| crystal | case | functional | remark | result |
|---|---|---|---|---|
| surface dissociation step CH2CCH* + * → CHCCH* + H* on Co/Si-terminated CoSi2(110) | - | optB88-vdW//rev-vdW-DF2 | the same calculation in rev-vdW-DF2 missed its lab check | activation barrier from the adsorbed reactant 1.20 eV |
| amorphous InGaZnO4 (cooled at 270 K/ps) | Ga atom (bonded to 4 O at 1.81 to 1.87 Å), defect-free, quenched sample 1 | HSE06 on r2SCAN geometries | such values missed their lab check; a learned potential made the glass | quadrupole coupling C_Q of ⁷¹Ga -8.3 MHz |